First-principles data

DFT-PBEsol predicts that KAgCu6O4 [R-3m, no. 166] (remark: doubtful) has an average high-frequency dielectric constant of 7.005.
DFT-PBEsol predicts that ruthenium metal (10-10) (11.6 Å thick layer) has an electronic density of states near the Fermi level (within about 0.2 eV) of 1.153 states/eV per atom.
DFT-PBEsol predicts that HfTiZr2O8 [C222, no. 21] has a theoretical bandgap of 2.93 eV.
DFT-PBEsol gives the (11-20) surface of anti-CdCl2-type Cs2O [R-3m] (4.1 Å film) a theoretical bandgap of 0.92 eV. In experiments on bulk Cs2O (R-3m), the band gap is 2.0 eV.